HSE06+D3 run on SeTeW in C2/m, no. 12 finished: total magnetic moment per atom = 0.0 μB/atom
r2SCAN+U, with HSE06's ε∞ run on CuGdLaO6Ti in P2_1/m, no. 11 finished: static dielectric constant κ = 34